According to r2SCAN+rVV10, Al4Cd7CaAs4S8 [R3m, no. 160] has an elastic modulus of 48 GPa.

At the r2SCAN+rVV10 level, Zn2CdTeSe2 [Cc, no. 9] shows an elastic modulus of 58 GPa.

According to DFT-r2SCAN, Zn3P2O8 [P-1, no. 2] has an elastic modulus of 109 GPa.

According to r2SCAN+U, Ti4Fe11O20 [C2/c, no. 15] has an elastic modulus of 142 GPa.